Computed values

formula & symmetry & theory & θD from the mean sound velocity [K] & observed \\
\hline
Sc4PN3 & Pm-3m, #221 & HSE06 hybrid DFT & 790.5 & - \\
Sc2SbSe & R-3m & DFT (PBEsol) & 341.2 & - \\
ordered Mg0.5Hg0.5S & Pmn21, #31 & PET-OMAD-S (machine-learned potential) & 208.0 & - \\
ScBiS3 & P21/m, #11 & DFT (PBEsol) & 219.8 & - \\
ZrSnO4 & P21/c, #14 & r2SCAN meta-GGA & 570.5 & - \\
Cd6BeS7 & R3m, #160 & r2SCAN meta-GGA & 191.2 & - \\
trititanium aluminide & I4/mmm, #139 & PET-OMAD-S (machine-learned potential) & 462.1 & Ti0.75Al0.25 (alloy, α2): Debye temperature = 495 K (calorimetric, low-temperature calorimetry) \\
Cd2YBiO6 & R3 & DFT (PBEsol) & 378.2 & - \\
YBiS3 & P21/m, #11 & DFT (PBEsol) & 260.2 & - \\
ZrIn2Si & I4/mmm, #139 & DFT (PBEsol) & 307.4 & - \\
CdSb2 & P-3m1, #164 & HSE06 hybrid DFT & 182.5 & - \\
Cr3ReFe2Al2 & Fmmm, #69 & SevenNet-0 (machine-learned potential) & 446.9 & - \\